Computed values

Q: What does r²SCAN give for PdIn (Pm-3m) (+3.6% biaxial strain in the (110) plane)?
A: The N(E) within ~0.2 eV of E$_{F}$ is 0.340 states/eV per atom, the E$_{strained}$ − E$_{unstrained}$ is 22.15 meV/atom and the ⟨σ$_{∥}$⟩ (tension positive) is 5.021 GPa.

Task: estimate the PET-OMAD-S (machine-learned potential) result for SnHgSe$_{2}$ (P4/mmm).
Answer: bulk modulus K 63 GPa

Q: What does AM05 give for BaPbAu2As2 (P-3m1) (+1.6% biaxial strain in the (11-20) plane)?
A: The computed band gap is 0.0 eV.

Task: estimate the PBEsol result for In$_{3}$P$_{2}$As (P-4m2) (P-4m2 order with 22% unlike pairs).
Answer: mean atomic volume 26 Å³/atom

Task: estimate the MACE-MPA-0 (machine-learned potential) result for Ti$_{6}$CoPt (I4/mmm).
Answer: mean atomic volume 16 Å³/atom

Task: estimate the r²SCAN result for AgAuGeO$_{2}$ (C2/c) (on the lattice of AgAuSnO2).
Answer: average nearest-neighbor distance 2.007 angstrom and mean distance between the germanium site and the 4 closest atoms 2.132 angstrom

Task: estimate the MACE-MPA-0 (machine-learned potential) result for HfSn$_{3}$S$_{7}$Se (R3m).
Answer: mean atomic volume 24 Å³/atom

Task: estimate the r²SCAN result for Ti$_{2}$WCr$_{2}$Mo (C2/m) (on the lattice of Zr2WCr2Mo).
Answer: computed band gap 0.0 eV

Q: What does GFN1-xTB (tight binding) give for SnSi$_{2}$ (Fm-3m)?
A: The relative energy E$_{rel}$ (reference: C2/m structure) is 888.8 meV/atom.

Q: What does HSE06 give for Pb$_{6}$S$_{2}$SeTe$_{3}$ (C2/m) (+1.5% biaxial strain in the (001) plane) (remark: doubtful)?
A: The index of refraction n for 589 nm light is 6.043.

Q: What does PBEsol give for BaMoSbO$_{6}$ (P-31c)?
A: The E$_{f}$ is -2.1 eV atom⁻¹.

Task: estimate the PET-OMat-S (machine-learned potential) result for Cu$_{5}$SnSi (P4/mmm).
Answer: mean atomic volume 14 Å³/atom

Task: estimate the optB86b-vdW result for CIn4Cl6O (R3m).
Answer: CBM effective mass 1.10 mₑ

Task: estimate the r2SCAN+D3(BJ) result for C$_{4}$H$_{10}$Br$_{2}$CuN$_{10}$ (P-1) (at 2 GPa).
Answer: largest local spin magnetic moment μ$_{spin}$ 0.585 μB

Q: What does PBEsol give for FeIn$_{4}$ (Im-3m)?
A: The mean atomic volume is 23 Å³/atom.

Task: estimate the optB88-vdW result for Pd$_{3}$Sb$_{2}$S$_{8}$ (P-3m1) (on the lattice of Pd3V2S8).
Answer: N(E) within ~0.4 eV of E$_{F}$ 0.240 states/eV per atom